Within r2SCAN meta-GGA, a Zn atom (bonded to 4 O; 3.59 Å from the defect) at two interstitial H from a split H2 (charge 0; as one H on metal and a hydroxyl; the metals nearest to either H are Zn at 1.9 Å, In at 1.9 Å, Ga at 2.4 Å, In at 2.5 Å and Zn at 3.2 Å) in InGaZnO4 in a low-density amorphous state at 4.75 g/cm³ (remark: not checked against measurements; a learned potential made the glass; with the core hole its sign may differ) is found to have an initial-state ΔBE(Zn 1s) vs. the Zn mean in the defect-free film of -0.09 eV and an initial-state Zn 1s core-level shift (CLS) from the same atom's binding energy in the pristine structure of -0.17 eV.

Within r2SCAN meta-GGA, a Zn atom (bonded to 4 O; 3.63 Å from the defect) at an O vacancy holding one H (charge -1; as H on metal; the missing O was bonded to 2 In and 2 Zn; nearest metals Zn at 2.1 Å, In at 2.2 Å, In at 2.3 Å, Zn at 2.8 Å and Zn at 3.0 Å) in amorphous In-Zn mixed oxide with a molar In-to-Zn ratio of 1:3 (remark: not checked against measurements; a learned potential made the glass; it may ionize in a larger cell; metals trap two of the electrons, and in HSE06 such forms are almost never as stable as charge +1; without the cell's charged background, about 0.2 eV higher per unit of positive charge; with the core hole its sign may differ) is found to have an initial-state ΔBE(Zn 1s) vs. the Zn mean in the defect-free film of -0.18 eV and an initial-state Zn 1s core-level shift (CLS) from the same atom's binding energy in the pristine structure of 0.00 eV.

Within r2SCAN meta-GGA, a Zn atom (bonded to 5 O; to 4 O without the defect; 3.22 Å from the defect) at an O vacancy (charge 0; the missing O was bonded to 2 Ga and 1 Zn; nearest metals Zn at 1.5 Å, Ga at 1.9 Å, Ga at 2.4 Å, Ga at 2.9 Å and Zn at 3.2 Å) in amorphous Ga-Zn mixed oxide with a molar Ga-to-Zn ratio of 1:2 (remark: not checked against measurements; a learned potential made the glass; includes a lasting rearrangement of the glass; with the core hole its sign may differ) is found to have an initial-state ΔBE(Zn 1s) vs. the Zn mean in the defect-free film of -0.20 eV and an initial-state Zn 1s core-level shift (CLS) from the same atom's binding energy in the pristine structure of -0.15 eV.

Within r2SCAN meta-GGA, a Zn atom (bonded to 4 O; 2.49 Å from the defect) at interstitial H (charge -1; as a hydroxyl; nearest metals Zn at 2.5 Å, In at 2.5 Å, Zn at 2.5 Å, Zn at 2.6 Å and In at 2.7 Å) in amorphous In-Ga-Zn oxide (In:Ga:Zn = 2:1:3) (remark: not checked against measurements; a learned potential made the glass; it may ionize in a larger cell; metals trap two of the electrons, and in HSE06 such forms are almost never as stable as charge +1; without the cell's charged background, about 0.2 eV higher per unit of positive charge; with the core hole its sign may differ) is found to have an initial-state ΔBE(Zn 1s) vs. the Zn mean in the defect-free film of -0.05 eV and an initial-state Zn 1s core-level shift (CLS) from the same atom's binding energy in the pristine structure of 0.22 eV.